DFT results

Compound & Symmetry & Case & Method & net spin magnetic moment per cell [μ_B] & Maximum spin magnetic moment on a single atom [μ_B] \\
\hline
Se3S & P31 & I(S), 1 in 9 & PBE+D4 & 0.998 & 0.317 \\
Heusler Co2FeSi & - & Ge(Si), 25% Ge & LDA (VWN) & 20.53 & 2.677 \\